Calculated properties

According to r²SCAN, the neutral point defect V_Na (7-fold site) in Na₂HSI in P2₁/m (40-site supercell) has a theoretical largest energy gap near the Fermi level of 4.286 eV and a theoretical electronic gap between occupied and empty levels of 0.000 eV.